DFT results

With DFT-HSE06, we obtain for orthorhombic As3Fe2Zr4 [Amm2] a near-Fermi-level density of states (DOS, window half-width ≈ 0.4 eV) of 0.371 states/eV per atom, a DOS spin polarization near EF of 0.66 % and a highest spin moment of any atom of 2.900 μ_B.
Calculations on substitutional Ag on the Co site (Ag_Co) in cubic Ba2CoO6U [Fm-3m] (1/4 substitution) with DFT-PBEsol yield a lattice parameter along the a axis of 8.360 Å, a mean dopant-site bond length (CN = 6) of 2.219 Å and a change in average atomic volume of 3.335 %.